First-principles data

gaseous Ga(SMe)3⁻ (doublet, anion of: tris(methanethiolato)gallium) was studied in ωB97X-D3(BJ), where its shortest Ga–S bond length (central atom to ligand) equals 2.299 Å, its maximum centre-to-ligand Ga–S distance equals 2.316 Å, its minimum bond angle θ(S–Ga–S) equals 104 degrees and its widest S–Ga–S angle equals 108 degrees.